First-principles data

We ran HSE06 on F4GePb [P4/nmm] and found that its theoretical minimum direct energy gap is 4.95 eV.
As measured, BeSe (sphalerite, F-43m) has a density of 4.315 g/cm³. As measured, BeSe (zincblende, F-43m) has a smallest direct gap of 5.5 eV (direct gap at zone centre). We ran HSEsol on BeSe [P42/mnm] and found that its theoretical minimum direct energy gap is 4.18 eV and its D_calc is 4.16 g/cm³.